Calculations on trigonal Er2O2Se(0001)/orthorhombic Ba2ZnAs2(110) with r²SCAN+rVV10 with HSE06 band edges (remark: 4f levels left out) yield a ΔE_v (film relative to the substrate) of -1.54 eV and a ΔE_c (film relative to the substrate) of 0.318 eV.
Calculations on rhombohedral Pt2Te3(0001)/rock-salt MgO(100) with r²SCAN+rVV10 yield a minimum interfacial distance of 3.27 Å and a dipole-induced potential shift at the interface of 0.487 eV.
Calculations on cubic ZnS(110)/rhombohedral NaHoS2(10-14) with r²SCAN+rVV10 with HSE06 band edges (remark: 4f levels left out) yield a ΔE_v (film relative to the substrate) of 0.398 eV and a ΔE_c (film relative to the substrate) of 0.692 eV.
Calculations on tetragonal SnO2(100)/hexagonal AlN(10-10) with r²SCAN+rVV10 with HSE06 band edges yield a ΔE_v (film relative to the substrate) of -0.583 eV and a ΔE_c (film relative to the substrate) of -3.37 eV.
Calculations on F-43m GaP(110) on Pm-3m SrTiO3(100), fit 4 with r²SCAN+rVV10 yield a work of separation W_sep of 0.663 J/m^2, a minimum interfacial distance of 1.86 Å and a dipole-induced potential shift at the interface of 1.22 eV.
With r²SCAN+rVV10 with HSE06 band edges, we obtain for orthorhombic InGaN2(010) [wurtzite (10-10)]/orthorhombic MgGeN2(010) a ΔE_v (film relative to the substrate) of 0.0586 eV and a ΔE_c (film relative to the substrate) of -2.51 eV.
With r²SCAN, we obtain for the (112) surface plane of TiW7 (P4/mmm) a work function Φ of 4.8 eV.
Calculations on tetragonal SrMoO4(001)/orthorhombic Ta3N5(110) with r²SCAN+rVV10 with HSE06 band edges yield a ΔE_v (film relative to the substrate) of -2.75 eV and a ΔE_c (film relative to the substrate) of 0.200 eV.
Calculations on orthorhombic Ca3SiO(001)/cubic LaAlO3(110) with r²SCAN+rVV10 with HSE06 band edges yield a ΔE_v (film relative to the substrate) of 5.09 eV and a ΔE_c (film relative to the substrate) of 0.773 eV.
Calculations on orthorhombic Cu2SnTe3(010)/fcc Cu(110), coincidence cell 2 with r²SCAN+rVV10 yield a work of separation W_sep of 1.74 J/m^2, a minimum interfacial distance of 2.46 Å and a ΔΦ (film relative to the substrate) of 0.0452 eV.
With r²SCAN, we obtain for BaLa deposited on a-Al2O3 (remark: a learned potential made the glass; this method failed a lab check: effective work function on HfO₂) an effective work function of the metal on the dielectric of 3.23 eV.
With r²SCAN+rVV10, we obtain for CsCl-type NdHg(100)/rock-salt KF(100) a minimum interfacial distance of 2.58 Å and a dipole-induced potential shift at the interface of 3.50 eV.
With r²SCAN+rVV10, we obtain for P63/mmc AuSn(10-10) on C2/c CaAl4O7(100) a minimum interfacial distance of 2.41 Å and a dipole-induced potential shift at the interface of 0.684 eV.
With r²SCAN+rVV10, we obtain for cubic ZrB12(111)/tetragonal FePt(101) a work of separation W_sep of 4.81 J/m^2, a minimum interfacial distance of 2.17 Å and a ΔΦ (film relative to the substrate) of 1.40 eV.
Calculations on Cu2WS4/WSTe bilayer with r²SCAN+rVV10 with HSE06 band edges (remark: this method failed a lab check: barrier for holes) yield a ΔE_v (bottom layer relative to the top layer) of 1.68 eV.
Calculations on B2 ErMg(110)/orthorhombic Co2Si(100) with r²SCAN+rVV10 yield a work of separation W_sep of 4.20 J/m^2, a minimum interfacial distance of 2.46 Å and a ΔΦ (film relative to the substrate) of -0.201 eV.
Calculations on Fm-3m Ag(110) on C2/m Ga2O3(100) with r²SCAN+rVV10 (remark: this method failed a lab check: work of separation) yield a work of separation W_sep of 0.799 J/m^2.
Calculations on CoSi2 on InAs(110) with r²SCAN with HSE06 band edges (remark: this method failed a lab check: a barrier's change between two contacts on one III–V crystal; this method failed a lab check: a barrier's change between two nitrides or other such compounds on Si or Ge) yield an n-type Schottky barrier height of -0.410 eV and a p-type Schottky barrier height of 0.659 eV.
Calculations on cubic TlBr(110)/orthorhombic Si2N2O(100) with r²SCAN+rVV10 with HSE06 band edges yield a ΔE_v (film relative to the substrate) of 1.12 eV and a ΔE_c (film relative to the substrate) of -3.68 eV.
With r²SCAN+rVV10, we obtain for hexagonal KSnAs(10-10)/cubic BaZrO3(100) a work of separation W_sep of 0.822 J/m^2, a minimum interfacial distance of 2.23 Å and a dipole-induced potential shift at the interface of 0.568 eV.
Calculations on TiW3N4 (Pm-3m) with r²SCAN yield a net magnetization of 0.0 Bohr magnetons per atom.
Calculations on Ca4As2S (I-42d) with r²SCAN+rVV10 yield a volume of 24 Å3/atom.
Calculations on hexagonal BN(0001)/orthorhombic Ba5Sb4(100) with r²SCAN+rVV10 yield a work of separation W_sep of 0.241 J/m^2, a minimum interfacial distance of 3.53 Å and a dipole-induced potential shift at the interface of -0.618 eV.
Calculations on Nb3Au deposited on a-ZrO2 with r²SCAN with HSE06 band edges (remark: a learned potential made the glass; doubtful) yield a p-type Schottky barrier height of 3.90 eV.
Calculations on monolayer BiOBr on Au(100) with r²SCAN+rVV10 yield a W_ad (unrelaxed) of 0.415 J/m^2, an interface distance d of 2.98 Å, a work function Φ of the contact of 5.14 eV and a ΔE_vac on adding the sheet of -0.521 eV.
Calculations on TiMo3 (Immm) with r²SCAN yield a net magnetization of 0.0 Bohr magnetons per atom.
Calculations on rhombohedral RbNdSe2(10-14)/tetragonal PbTiO3(100) with r²SCAN+rVV10 with HSE06 band edges (remark: 4f levels left out) yield a ΔE_v (film relative to the substrate) of 1.50 eV and a ΔE_c (film relative to the substrate) of 1.15 eV.
Calculations on rhombohedral Bi2GeTe4(0001)/β-PbF2(111) with r²SCAN+rVV10 with HSE06 band edges yield a ΔE_v (film relative to the substrate) of 2.60 eV and a ΔE_c (film relative to the substrate) of -2.48 eV.
With r²SCAN+rVV10, we obtain for cubic ScPt(110)/trigonal Tm2O2S(0001) a minimum interfacial distance of 2.08 Å and a dipole-induced potential shift at the interface of 0.696 eV.
With r²SCAN+rVV10, we obtain for monoclinic TiO(20-1)/tetragonal PbTiO3(100) (remark: this method failed a lab check: work of separation) a work of separation W_sep of 2.23 J/m^2.
Calculations on rock-salt InTe(100)/rhombohedral CuGaO2(01-12) with r²SCAN+rVV10 (remark: this method failed a lab check: work of separation) yield a work of separation W_sep of 0.503 J/m^2.
With r²SCAN+rVV10, we obtain for monolayer PtTe2 on Ti(0001) (remark: the sheet didn't stay whole) a W_ad (unrelaxed) of 2.25 J/m^2, an interface distance d of 2.38 Å, a work function Φ of the contact of 4.67 eV and a ΔE_vac on adding the sheet of 0.00271 eV.